{"formula": "Ge(100)-(2×1) with coadsorbed OH and H (one pair per dimer, all OH along one edge of the dimer row)", "case": "band of the antisymmetric C-H stretch of CH3 bonded to N (the 3rd highest in wavenumber of 3 such; 4 modes per cell) at the reacting site after the step O-H* + Hf(NEtMe)4 → O-Hf(NEtMe)3* + HNEtMe, 1.3 nm² cell", "xc": "rev-vdW-DF2", "remark": "the product may have lower forms", "mean bond distance of the stretching bonds [angstrom]": 1.110}
{"formula": "clean Si(001)-(2×1) surface", "case": "band of the Si-N stretch of NH2 bonded to Si (mixed with the motion of the slab's own bonds; one mode per cell) at the reacting site after the step NH3(g) → NH2* + H* (at the two atoms of one dimer (bare Si and bare Si)), 2.4 nm² cell", "xc": "r2SCAN+rVV10", "remark": "the product may have lower forms", "mean bond distance of the stretching bonds [angstrom]": 1.719, "k_∥ (Cartesian, interatomic, along the bond) [eV/Å²]": 22.6}
{"formula": "β-Si₃N₄(0001) functionalized with NH₂ at 6.0/nm² and NH at 6.0/nm²", "case": "band of the antisymmetric N-H stretch of NH2 bonded to Si (one mode per cell) at the reacting site before the step N-MoF5* + NH3 → N-MoF4(NH2)* + HF (earlier: MoF6 binds at N-H and loses F as HF; one surface proton had also moved), 1.5 nm² cell", "xc": "rev-vdW-DF2", "mean bond distance of the stretching bonds [angstrom]": 1.021}
{"formula": "α-cristobalite SiO₂(101) surface with 4.9 single silanol groups per nm²", "case": "band of the O-H stretch of weakly hydrogen-bonded OH bonded to Si (2 modes per cell) at the reacting site after the step O-H* + Si(nPr)Cl3 → O-SiCl3* + C3H8, 1.6 nm² cell", "xc": "rev-vdW-DF2", "remark": "the product may have lower forms", "mean bond distance of the stretching bonds [angstrom]": 0.975}
{"formula": "uncovered (0001) face of ruthenium", "case": "band of the C-H stretch of CH3 bonded to N (the 4th highest in wavenumber of 5 such; 2 modes per cell) at the reacting site after the step Hf(NMe2)4 → Hf(NMe2)3* + NMe2*, 1.0 nm² cell", "xc": "rev-vdW-DF2", "remark": "the product may have lower forms", "mean bond distance of the stretching bonds [angstrom]": 1.118}
{"formula": "hydroxylated α-Al₂O₃(0001) surface with 15.3 bridging OH groups per nm²", "case": "band of the symmetric Si-C stretch of CH3 bonded to Si (mixed with the skeletal bend at Si bonded to two C, N and O; one mode per cell) at the reacting site after the step O-H* + SiMe2(NMe2)2 → O-SiMe2(NMe2)* + HNMe2, 1.4 nm² cell", "xc": "GGA-PBEsol", "remark": "the product may have lower forms", "mean bond distance of the stretching bonds [angstrom]": 1.877}
{"formula": "otherwise H-covered Si0.25Ge0.75(001)-2×1", "case": "band of the antisymmetric Si-H stretch of SiH3 bonded to Si (4 modes per cell) at the reacting site after the step Si2H6(g) → SiH3* + SiH3* (at the two atoms of one dimer (bare Si and bare Si)), 2.5 nm² cell", "xc": "rev-vdW-DF2", "remark": "the product may have lower forms", "mean bond distance of the stretching bonds [angstrom]": 1.497}
{"formula": "(1̄11) facet of monoclinic HfO₂ hydroxylated to 2.3 terminal and 2.3 bridging OH sites per nm²", "case": "band of the Hf-O stretch of OH bonded to Hf (mixed with the torsion of OH bonded to Hf; 2 modes per cell) at the reacting site before the step O-H* + HfI4 → O-HfI3* + HI, 1.3 nm² cell", "xc": "GGA-PBEsol", "mean bond distance of the stretching bonds [angstrom]": 2.049}
{"formula": "(0001) face of 4H-SiC with each surface silicon capped by a single hydrogen atom", "case": "band of the Si-H stretch of SiH bonded to three C (the lower in wavenumber of 2 such; 2 modes per cell) at the reacting site after the step Si-H* + HfCl4 → Si-HfCl3* + HCl, 1.0 nm² cell", "xc": "rev-vdW-DF2", "remark": "the product may have lower forms", "mean bond distance of the stretching bonds [angstrom]": 1.534}
{"formula": "amorphous Si2N2O with 1.7 NH2, 3.4 OH and 3.4 NH per nm²", "case": "band of the Si-O stretch of OH bonded to Si (the lower in wavenumber of 2 such; 2 modes per cell), 1.2 nm² cell", "xc": "rev-vdW-DF2", "remark": "one small patch, and a learned potential made the glass", "mean bond distance of the stretching bonds [angstrom]": 1.650}
{"formula": "AlN(101̄0) passivated with one NH₂ group on every outermost Al and one H atom on every outermost N", "case": "band of the N-H stretch of weakly hydrogen-bonded NH bonded to three Al (6 modes per cell), 0.9 nm² cell", "xc": "r2SCAN+rVV10", "mean bond distance of the stretching bonds [angstrom]": 1.030, "k_∥ (Cartesian, interatomic, along the bond) [eV/Å²]": 36.0, "H-bond length d(H···N) [angstrom]": 2.24}
{"formula": "(2×1)-reconstructed Si₀.₅Ge₀.₅(100) surface with each dimer atom capped by a single H", "case": "band of the symmetric N-C stretch of CH3 bonded to N (mixed with the rock of CH3 bonded to N; 3 modes per cell) at the reacting site after the step Si-H* + Hf(NMe2)4 → Si-Hf(NMe2)3* + HNMe2, 1.2 nm² cell", "xc": "rev-vdW-DF2", "remark": "one random arrangement of the alloy; the product may have lower forms", "mean bond distance of the stretching bonds [angstrom]": 1.455}
{"formula": "fluorinated anatase TiO2(001), with 4.7 terminal F per nm²", "case": "band of the Ti-F stretch of F bonded to Ti (6 modes per cell), 1.3 nm² cell", "xc": "rev-vdW-DF2", "remark": "the real surface's full reconstruction is left out", "mean bond distance of the stretching bonds [angstrom]": 1.752}
{"formula": "Ga₂O₃(010) (β phase, hydroxylated, terminal OH 5.8/nm², bridging OH 5.8/nm²)", "case": "band of the Ga-O stretch of OH bonded to Ga (the highest in wavenumber of 3 such; 4 modes per cell), 1.4 nm² cell", "xc": "rev-vdW-DF2", "mean bond distance of the stretching bonds [angstrom]": 1.821}